Computed values

compound	space group	system	theory	remark	result
Ni3S	Cmcm	+1.5% biaxial strain in the (001) plane	OFR2	-	density of states within about 0.2 eV of the Fermi energy 0.965 states/eV per atom
Ge2Rh	#225	on the lattice of RhSn2	r2SCAN meta-GGA	-	density of states within about 0.2 eV of the Fermi energy 0.490 states/eV per atom; avg. Fermi velocity vF 6.843 10⁵ m/s
HfSb2	P4/nmm	+2.25% shear strain between [110] and [001]	rMS-RPBEl	-	density of states within about 0.2 eV of the Fermi energy 0.360 states/eV per atom; E_strained − E_unstrained 1.027 meV per atom; σ_shear 0.605 GPa
CuAlSn2O6	R3	-	BLYP	-	density of states within about 0.2 eV of the Fermi energy 0.792 states/eV per atom
AsMoPTa	#44	on the lattice of TaNbAsP	HSE06 hybrid DFT	-	density of states within about 0.2 eV of the Fermi energy 0.298 states/eV per atom; avg. Fermi velocity vF 5.714 10⁵ m/s
LaIrNi	P-6m2	-	r2SCAN meta-GGA	doubtful: the average over energy may be far from the value at the Fermi level itself, and can even change the other way	density of states within about 0.2 eV of the Fermi energy 0.587 states/eV per atom
BaCu4As2	Cmmm	-	DFT (PBEsol)	-	density of states within about 0.2 eV of the Fermi energy 0.381 states/eV per atom; G_VRH 29.76 GPa; polycrystalline Young's modulus (Hill) 78.46 GPa; VRH Poisson's ratio 0.318; aggregate compressional wave velocity VP 3.926 km s⁻¹; polycrystalline transverse sound velocity 2.027 km s⁻¹
AuSr2	#58	-	r2SCAN+D3(BJ)	-	density of states within about 0.2 eV of the Fermi energy 0.591 states/eV per atom